{"compound": "In₆MoO₁₂", "space_group": "No. 148", "system": "Sᵢ", "method": "r2SCAN, against HSE06's band edges", "defect's acceptor level, above the valence-band top [eV]": 3.00, "defect's deepest level, from the nearer band edge [eV]": 1.02}
{"compound": "monoclinic gallium sesquioxide", "system": "Mg_Ga", "method": "r2SCAN, against HSE06's band edges", "defect's acceptor level, above the valence-band top [eV]": 1.28, "defect's deepest level, from the nearer band edge [eV]": 1.28}
{"compound": "AgCd₂AlTe₄", "space_group": "No. 121", "system": "Sᵢ", "method": "r2SCAN+rVV10, against HSE06's band edges", "defect's acceptor level, above the valence-band top [eV]": 1.65, "defect's deepest level, from the nearer band edge [eV]": 0.18}
{"compound": "Cd7ZnTe8", "space_group": "F-43m", "system": "Li on Cd's site", "method": "a hydrogen-like model (on r2SCAN+rVV10's band mass)", "remark": "a hydrogen-like estimate", "defect's acceptor level, above the valence-band top [eV]": 0.08, "defect's deepest level, from the nearer band edge [eV]": 0.08}
{"compound": "β-magnesium molybdate", "system": "Hᵢ", "method": "r2SCAN, against HSE06's band edges", "defect's acceptor level, above the valence-band top [eV]": 4.73, "formation energy of interstitial H⁺ at the valence-band top, from H2 gas [eV]": -2.16}
{"compound": "ordered Hg₀.₄Cd₀.₆Se₀.₂S₀.₈", "space_group": "No. 119", "system": "Li_Cd", "method": "a hydrogen-like model (on r2SCAN+rVV10's band mass)", "remark": "a hydrogen-like estimate", "defect's acceptor level, above the valence-band top [eV]": 0.05, "defect's deepest level, from the nearer band edge [eV]": 0.05}
{"compound": "AlN", "space_group": "Fm-3m", "system": "Ca on Al's site", "method": "a hydrogen-like model (on r2SCAN's band mass)", "remark": "a hydrogen-like estimate", "defect's acceptor level, above the valence-band top [eV]": 0.05, "defect's deepest level, from the nearer band edge [eV]": 0.05}
{"compound": "zinc orthosilicate", "space_group": "No. 61", "system": "Al_Si", "method": "r2SCAN, against HSE06's band edges", "defect's acceptor level, above the valence-band top [eV]": 1.71, "defect's deepest level, from the nearer band edge [eV]": 1.71}
{"compound": "In4GeS4", "space_group": "Pa-3", "system": "Zn on In's site", "method": "r2SCAN, against HSE06's band edges", "defect's acceptor level, above the valence-band top [eV]": 0.61, "defect's deepest level, from the nearer band edge [eV]": 0.61, "peak of the defect's emission [eV]": 0.74, "defect's classical barrier to capture [eV]": 0.20}
{"compound": "ordered Mg₀.₅Zn₀.₅SnAs₂", "space_group": "No. 82", "system": "Ga_Sn", "method": "a hydrogen-like model (on r2SCAN+rVV10's band mass)", "remark": "a hydrogen-like estimate", "defect's acceptor level, above the valence-band top [eV]": 0.02, "defect's deepest level, from the nearer band edge [eV]": 0.02}
{"compound": "CuAu-ordered In₀.₅Ga₀.₅Sb", "system": "Ge_Sb", "method": "a hydrogen-like model (on r2SCAN+rVV10's band mass)", "remark": "a hydrogen-like estimate", "defect's acceptor level, above the valence-band top [eV]": 0.02, "defect's deepest level, from the nearer band edge [eV]": 0.02}
{"compound": "Cu₂SiTe₂Se", "space_group": "No. 36", "system": "Sᵢ", "method": "r2SCAN, against HSE06's band edges", "defect's acceptor level, above the valence-band top [eV]": 0.50, "defect's deepest level, from the nearer band edge [eV]": 0.50}
{"compound": "ordered ZnTe₀.₈Se₀.₂", "space_group": "No. 156", "system": "Sb_Te", "method": "r2SCAN+rVV10, against HSE06's band edges", "remark": "with a trapped carrier that spread in a larger cell", "defect's acceptor level, above the valence-band top [eV]": 0.74, "defect's deepest level, from the nearer band edge [eV]": 0.74}
{"compound": "HgZn3Se4", "space_group": "Pmn21", "system": "Au on Hg's site", "method": "r2SCAN+rVV10, against HSE06's band edges", "defect's acceptor level, above the valence-band top [eV]": 0.70, "defect's deepest level, from the nearer band edge [eV]": 0.70, "peak of the defect's emission [eV]": 0.81, "defect's classical barrier to capture [eV]": 0.94}
{"compound": "triclinic zinc molybdenum oxide", "system": "Sb_Mo", "method": "r2SCAN, against HSE06's band edges", "defect's acceptor level, above the valence-band top [eV]": 1.73, "defect's deepest level, from the nearer band edge [eV]": 1.73}
{"compound": "Ag2Ga2Se3S", "space_group": "C2", "system": "N on Se's site", "method": "r2SCAN, against HSE06's band edges", "defect's acceptor level, above the valence-band top [eV]": 0.45, "defect's deepest level, from the nearer band edge [eV]": 0.45, "peak of the defect's emission [eV]": 1.06, "defect's classical barrier to capture [eV]": 2.01}
{"compound": "ordered Sn₀.₂Ge₀.₈Te₀.₈Se₀.₂", "space_group": "No. 160", "system": "Ag_Sn", "method": "a hydrogen-like model (on r2SCAN's band mass)", "remark": "a hydrogen-like estimate", "defect's acceptor level, above the valence-band top [eV]": 0.00, "defect's deepest level, from the nearer band edge [eV]": 0.00}
{"compound": "CuCdAlS₃", "space_group": "No. 8", "system": "Mn_Al", "method": "r2SCAN, against HSE06's band edges", "defect's acceptor level, above the valence-band top [eV]": 0.71, "defect's deepest level, from the nearer band edge [eV]": 0.71, "peak of the defect's emission [eV]": 1.12, "defect's classical barrier to capture [eV]": 3.33}
{"compound": "zinc-blende Ge₀.₅Si₀.₅", "system": "Zn_Si", "method": "r2SCAN, against HSE06's band edges", "defect's acceptor level, above the valence-band top [eV]": 0.23, "defect's deepest level, from the nearer band edge [eV]": 0.48}
{"compound": "BiSbTe₃", "space_group": "No. 160", "system": "Nᵢ", "method": "a hydrogen-like model (on r2SCAN+rVV10's band mass)", "remark": "a hydrogen-like estimate", "defect's acceptor level, above the valence-band top [eV]": 0.00}
{"compound": "aluminum orthotantalate", "space_group": "No. 12", "system": "Mg_Al", "method": "r2SCAN, against HSE06's band edges", "defect's acceptor level, above the valence-band top [eV]": 1.26, "defect's deepest level, from the nearer band edge [eV]": 1.26}
{"compound": "CdZn4Te4Se", "space_group": "Imm2", "system": "Si on Se's site", "method": "r2SCAN+rVV10, against HSE06's band edges", "defect's acceptor level, above the valence-band top [eV]": 0.64, "defect's deepest level, from the nearer band edge [eV]": 0.73}
{"compound": "Ag2CdSiSe2S2", "space_group": "C2", "system": "N on S's site", "method": "r2SCAN, against HSE06's band edges", "defect's acceptor level, above the valence-band top [eV]": 0.68, "defect's deepest level, from the nearer band edge [eV]": 0.68}
{"compound": "titanium orthosilicate", "space_group": "No. 216", "system": "In_Ti", "method": "r2SCAN, against HSE06's band edges", "defect's acceptor level, above the valence-band top [eV]": 2.10, "defect's deepest level, from the nearer band edge [eV]": 2.10}